Computed values

We ran ωB97M-V/SMD//B3LYP-D4 on the aqueous cleavage of the Si-Ge bond of SiH(OH)2-GeH3 (a cluster model of SiGe) by water (helped by NH3) (3 further explicit waters, etchant at 1 mol/L, associative path) (remark: this method missed its lab check) and found that its electronic energy of the post-reaction complex with respect to the separated reactants is -137.8 kJ mol⁻¹.
We ran ωB97M-V/SMD//B3LYP-D4 on the aqueous cleavage of the Si-Ge bond of SiH2(GeH3)-GeH3 (a cluster model of SiGe) by water (6 further explicit waters, in pure water, associative path) (remark: this method missed its lab check) and found that its electronic energy of the post-reaction complex with respect to the separated reactants is -66.9 kJ mol⁻¹.
We ran ωB97M-V/SMD//B3LYP-D4 on the aqueous cleavage of the Ta-O bond of TaO(OH)2-OTaO(OH)2 (a cluster model of Ta2O5) by NH2OH (by its O) (3 further explicit waters, etchant at 1 mol/L, a path on which the metal first binds the new group) (remark: this method missed its lab check; includes the metal's uptake of water; the metal may hold too few waters; forms with a further bridge, which can be much lower, were left out) and found that its electronic energy of the post-reaction complex with respect to the separated reactants is -134.4 kJ mol⁻¹.
We ran ωB97M-V/SMD//B3LYP-D4 on the aqueous cleavage of the Si-O bond of Si(CH3)(OH)2-OSiH3 (a cluster model of a low-k organosilicate) by H2O2 (keeping its O-O bond) (3 further explicit waters, etchant at 1 mol/L, associative path) (remark: this method missed its lab check) and found that its electronic energy of the post-reaction complex with respect to the separated reactants is -21.5 kJ mol⁻¹.
We ran ωB97M-V/SMD//B3LYP-D4 on Si–N bond cleavage in Si(CH3)(OH)2-NHSiH3 (a cluster model of SiCN) by aqueous F⁻ in the presence of NH4⁺ (3 further explicit waters, etchant at 1 mol/L, its parts already together, associative path) (remark: this method missed its lab check) and found that its electronic energy of the post-reaction complex with respect to the separated reactants is -68.0 kJ mol⁻¹.